crystal; symmetry; system; method; remark; highest zone-center phonon [cm-1]
RbAg3Te2; P-3m1; +1.6% biaxial strain in (0001), no Poisson relaxation; DFT (PBEsol); without LO-TO splitting; 226
PbSnSeS; Pmm2; under biaxial strain of +2% in the (100) plane; DFT (PBEsol); without LO-TO splitting; 200
Ta2VFeCo2; C2/m; -; MACE-MPA-0 (machine-learned potential); without LO-TO splitting; 287
SnHg4Se5; I-4; -; DFT (r2SCAN); without LO-TO splitting; 165